First-principles data

Within r2SCAN+rVV10 shifted to the HSE06 gap, BiSe2 in C2/m is found to have a n(0) of 3.82, an ε<sub>inf</sub> of 14.6, a refractive index at 589 nm of 4.76, an optical birefringence (λ → ∞) of 0.603, a birefringence at 589 nm of 1.389 and a direct-transition absorption onset at α = 1 × 10⁴ cm⁻¹ of 1.30 eV.

Within DFT-r2SCAN, LiAcPuO5 in C2/c is found to have a NN Pu–O separation of 1.95 Å, a NN Li–O separation of 2.01 Å and a NN Ac–O separation of 2.45 Å.

Within r2SCAN+rVV10, C<sub>16</sub>H<sub>12</sub>N<sub>4</sub>O<sub>2</sub>S in P-1, No. 2 is found to have an electron effective mass m* of 3.60 m0.

Within DFT-r2SCAN, Au<sub>5</sub>RhMg<sub>6</sub> in Cmmm, No. 65 (remark: metallic, and in good metals electrons carry most of the heat) is found to have a bulk-to-shear modulus ratio of 3.29, a speed of longitudinal sound waves of 3.69 km s⁻¹, a sound velocity v<sub>T</sub> (shear mode) of 1.72 km s⁻¹, a Debye-averaged speed of sound of 1.93 km s⁻¹, a Debye temperature T<sub>D</sub> of 224 K and a κ<sub>min</sub> of 0.60 W/m-K.